At the DFT-r2SCAN level, the 57Fe nuclear gamma resonance (NGR) spectrum of FePa₂Pt₃Si₄ [P4̄m2] shows a Fe Mössbauer shift δ (w.r.t. alpha-Fe) of 0.30 mm/s, a Fe Mössbauer ΔEQ of -0.38 mm/s, a Vzz(Fe) of -2.29 ×10²¹ V/m², a (Vxx − Vyy)/Vzz at the Fe site of 0.00 and a spin magnetic moment in the Fe atomic sphere of 1.93 μ_B.
At the r²SCAN+rVV10 level, CdInPS [R3m] shows a heat of formation of -0.56 eV/atom.
According to r²SCAN+rVV10 shifted to the HSE06 gap, WZ AsIn has a computed energy difference ΔE (absorption onset minus band gap) of 0.11 eV, a photon energy at which the direct absorption coefficient reaches 10 μm⁻¹ of 2.36 eV, a direct-transition absorption coefficient α(589 nm) of 7.6 per μm and an ideal solar cell efficiency for a 0.5 μm thick absorber with direct absorption only of 12.3 %.
At the r²SCAN+rVV10 shifted to the HSE06 gap level, C₁₂H₁₂Cl₂GaN [P2₁] shows a refractive index at 589 nm for light polarized along b of 1.81, an index of refraction at 589 nm along a principal axis tilted 4° from a of 1.83 and a RI at 589 nm (close to the ab-plane normal) of 1.92.
At the r²SCAN+U level, Cs₃F₅Mn [I4/mcm] shows an effective mass of conduction electrons within the a–b plane of 0.56 m_0 and an electron effective mass along [001] of 0.50 m_0.
At the DFT-r2SCAN level, Ca₂InZn [P4/mmm] shows an ωp of 4.43 eV, a √⟨v_F²⟩ of 6.89 ×10⁵ m/s, a figure of merit ρ0λ of 18.8 ×10⁻¹⁶ Ω m², a lowest plasma frequency ωp of 3.56 eV, an ωp,max of 5.79 eV and a product of resistivity and electron mean free path along the most favourable axis of 12.2 ×10⁻¹⁶ Ω m².
According to r²SCAN+rVV10, HgPSbSn₃ [P2₁/m] has a 400–700 nm absorption cross section per volume of a sphere in water in the small-particle limit of 9.6 μm²/μm³ and a 700–1350 nm absorption cross section per volume of a sphere in water in the small-particle limit of 3.2 μm²/μm³.
At the DFT-r2SCAN level, F₁₀FrY₃ [Fm3̄m] shows a mean atoms-in-molecules (AIM) charge on Fr of 0.95 e, a mean atoms-in-molecules (AIM) charge on Y of 2.42 e and a mean atoms-in-molecules (AIM) charge on F of -0.82 e.
According to DFT-r2SCAN, monoclinic KLuO₈W₂ has a W 5d orbital occupancy per atom of 3.1, a normalized first moment of the occupied W 5d projected density of states about the VBM of -3.84 eV, an O 2p orbital occupancy per atom of 4.8 and a normalized first moment of the occupied O 2p projected density of states about the VBM of -2.10 eV.
At the r²SCAN+U+rVV10 level, C₂H₆NiO₆ [P2₁/c] shows an elastic modulus c46 of -3.2 GPa.
According to DFT-r2SCAN, Cu₈Ga [I4/mmm] has a mean Bader basin volume V_Bader of Cu of 11.7 Å3 and a mean Bader basin volume V_Bader of Ga of 12.5 Å3.
According to DFT-r2SCAN, AuMnZn₂ [Fm3̄m] has a magnetic moment at the Mn site of 4.02 μ_B and a magnetic moment at the Au site of 0.05 μ_B.
According to DFT-HSE06, BaCa₂Ge₃O₉ [P1̄] has a computed energy gap of 5.13 eV.
At the r²SCAN+U level, MgO₆Si₂V [C2/c] shows a hole band mass in a direction inclined at 6° to [100] of 37 m_0.
According to DFT-r2SCAN, CoN₃Sr₃ [P6₃/m] has an electron effective mass m* of 0.43 m_0.
At the r²SCAN+rVV10 level, AgHgS₂Tl [C2/m] shows a normalized first moment of the occupied Hg 5d projected density of states about the VBM of -7.13 eV, a S 3p orbital occupancy per atom of 4.9 and a normalized first moment of the occupied S 3p projected density of states about the VBM of -2.93 eV.